First-principles data

Crystal  Case  Functional  Remark  Stable charge across the gap of Si [e]
N on Si's site with added H near the interface of nitrided SiO2 on Si(001)  4.2 Å from interface 1 on the Si side  HSE  one site in one model; shallow levels aren't counted  0.00
an O vacancy with added NH near the interface of HfO2/SiO2 on Si(001) (model 2)  0.0 Å into the Si from interface 1, the upper (001) face of Si against SiO2  HISS  one site in one model; shallow levels aren't counted  0.00
V_Si + 2 H near the Si3N4/Si(001) interface  1.2 Å from interface 1 on the Si side  TASK  one site in one model; shallow levels aren't counted; includes a wider rearrangement of the stack  0.00
interstitial O near the Si(001)/Si4O5N2 interface  0.6 Å into the Si from interface 1, bonded to 2 Si at charge 0  r²SCAN  one site in one model; shallow levels aren't counted  0.00